Simulation summary

With r2SCAN meta-GGA, we obtain for an O atom (bonded to 1 In, 1 Ga and 1 Zn at 1.85 to 2.08 Å) in amorphous InGaZnO4 (cooled at 3 K/ps) (defect-free, quenched sample 7) (remark: such values missed their lab check; a learned potential made the glass) a quadrupole coupling C_Q of ¹⁷O of 3.73 MHz and a field-gradient asymmetry η of 0.76.